Calculations on the (010) surface of La4Pt3Te in Cmcm with r2SCAN+rVV10 yield a surface energy σ of 0.4 J/m2. Calculations on the (010) surface plane of LuPdGa₂ in Cmcm with r²SCAN yield a surface energy σ of 1.3 J/m2. Calculations on the (213) surface plane of thallium tetracyanoborate (TlBC₄N₄) in I4₁/a with r2SCAN+rVV10 yield a surface energy σ of 0.2 J/m2. With r²SCAN, we obtain for the (110) surface of La2Rh4In3 in Cmce a surface energy σ of 1.1 J/m2. With r²SCAN, we obtain for the (10-14) surface of Sc8MgTi9B36 in R-3m a surface energy σ of 3.2 J/m2. Calculations on the (102) surface plane of BaAg₂In₂ in Pnma with r²SCAN yield a surface energy σ of 0.7 J/m2. With r²SCAN, we obtain for the (114) surface of RaCrO4 in I41/a (no spin) a surface energy σ of 0.4 J/m2. With r²SCAN, we obtain for the (201) surface plane of BaPtGa in P2₁3 a surface energy σ of 0.7 J/m2. Calculations on the (111) surface of TlAgPbAs2S5 in P-1 with r²SCAN yield a surface energy σ of 0.1 J/m2. Calculations on the (105) surface plane of AgZnGaSe₃ in I4̄2d with r2SCAN+rVV10 yield a surface energy σ of 0.5 J/m2. With r²SCAN, we obtain for the (101̄0) surface plane of Ti₆ZnGa in P6̄m2 a surface energy σ of 1.9 J/m2. Calculations on the (100) surface plane of Mg₂Ge₂As₃P in C2 with r²SCAN yield a surface energy σ of 0.8 J/m2. With r²SCAN, we obtain for the (100) surface plane of Ho₂PtGa₈ in P4/mmm a surface energy σ of 0.9 J/m2. With r2SCAN+rVV10, we obtain for the (001) surface plane of AgBi₇Ge₈Te₂₀ in P1 a surface energy σ of 0.2 J/m2. With r²SCAN, we obtain for the (111) surface of Zr4MnCu in I422 a surface energy σ of 1.7 J/m2. Calculations on the (100) surface plane of Sr₃PbO₄ in Pm3̄m with r²SCAN yield a surface energy σ of 0.5 J/m2. Calculations on the (110) surface of Lu3TlC in Pm-3m with r²SCAN yield a surface energy σ of 1.6 J/m2. Calculations on the (103) surface plane of UWC₂ in Pnma with r²SCAN yield a surface energy σ of 2.6 J/m2. Calculations on the (011̄8) surface plane of Na₂Pb₂S₃ in R3̄m with r2SCAN+rVV10 yield a surface energy σ of 0.4 J/m2. With r²SCAN, we obtain for the (101) surface plane of GdFeO3-type bismuth manganite a surface energy σ of 0.7 J/m2. Calculations on the (0001) surface plane of Nb₂IrTe₆ in P3̄1m with r2SCAN+rVV10 yield a surface energy σ of 0.2 J/m2. With r²SCAN, we obtain for the (112) surface plane of HfCuGeAs in P4/nmm a surface energy σ of 1.2 J/m2. With r²SCAN, we obtain for the (210) surface plane of ZrNbSb in Pnma a surface energy σ of 1.4 J/m2. With r²SCAN, we obtain for the (100) surface of CoSn2 in I4/mcm a surface energy σ of 0.8 J/m2. Calculations on the (112) surface plane of MnRh₅Zn₆ in Immm with r²SCAN yield a surface energy σ of 1.8 J/m2. Calculations on the (11-20) surface of CdS in P63mc with r²SCAN yield a surface energy σ of 0.5 J/m2. With r²SCAN, we obtain for the (131) surface plane of Ti₄SiN₂ in Cmcm a surface energy σ of 2.0 J/m2. With r²SCAN, we obtain for the (101) surface plane of Ra₂AuScO₄ in P4/mmm a surface energy σ of 0.9 J/m2. With r²SCAN, we obtain for the (110) surface plane of Ti₆IrZn in Pm3̄ a surface energy σ of 2.1 J/m2. Calculations on the (101̄1) surface plane of LiNiSb₂ in P3̄m1 (spin-restricted) with r²SCAN yield a surface energy σ of 0.7 J/m2. Calculations on the (111) surface plane of olivine Er₂ZnS₄ with r2SCAN+rVV10 yield a surface energy σ of 0.9 J/m2. With r2SCAN+rVV10, we obtain for the (114) surface plane of Tl₂MnCl₄ in I4/mmm a surface energy σ of 0.3 J/m2.